Simulation summary

When BaCaGe [Pnma] is calculated with HSE06 hybrid DFT, the theoretical least direct gap is 0.67 eV.
When Cd₃GaO₄ [I-42m] is calculated with r2SCAN meta-GGA, the phonon-limited resistivity at 300 K along the best direction in r2SCAN, with any correction for spin-orbit coupling is 26.54 μΩ cm.
We ran r2SCAN meta-GGA on the (01-11) Sc₄V₂O₉ surface [P-3c1] (remark: may be polar) and found that its surface energy is 1.56 J/m².
When the (120) Ti3P-type Nb₃Si surface [P4₂/n] is calculated with r2SCAN meta-GGA, the surface energy is 2.45 J/m².
We ran r2SCAN's bands fitted to HSE06's (with spin-orbit coupling) on AgZn₂InSe₄ [I-42m] (temperature: 900, bands: hse06, doping: 19) and found that its band gap of the bands used, in HSE06 with spin-orbit coupling, negative for an overlap is 1.40 eV.
When Mg3ZnO4 [Pmn21] is calculated with strained cells' stresses (r2SCAN), the longitudinal modulus, as AMSET was given it is 194 GPa.
When LiTi₄N₄ [I4/m] is calculated with r2SCAN meta-GGA, the volume is 10.5 Å³ per atom.
When MgMo2O4 [Fd-3m] is calculated with r2SCAN+U with independent particles and r2SCAN+U's gap, at long wavelengths, the long-wave birefringence by independent particles is 0.009 and the long-wave refractive index by independent particles is 2.14.
We ran HSE06+D3 on KLiTe [P4/nmm] and found that its magnetic moment is 0.00 μB per atom.
We ran r2SCAN+DMFT at 600 K with a fixed double counting, paramagnetic, with an assumed rate for phonons on SmMn2 [Cmcm] and found that its resistivity at 600 K by DMFT is 138 μΩ cm and its paramagnet's Seebeck coefficient at 600 K by DMFT is 5 μV/K.
We ran Meep, on r2SCAN with the gap of HSE06 on KFeO₂ [I-42d] and found that its wire-grid extinction ratio at 248 nm is 14.2 dB and its wire-grid transmittance at 248 nm is 62 %.
We ran r2SCAN, for one domain at 0 K on B4 MgS and found that its size of the longitudinal piezoelectric coefficient d along c is 12.7 pC/N.